## one W atom adsorbed on two Pd monolayers grown pseudomorphically on Cu(100)
PBEsol results
remark: not checked against measurements; the adatom is metastable, as it's lower once it enters or rearranges the surface; it may sink or react before it hops; the adatom is partly embedded, or the surface buckles under it; probably depends on the cell's size; the added element's arrangement is assumed
barrier for exchange with a surface atom: 0.344 eV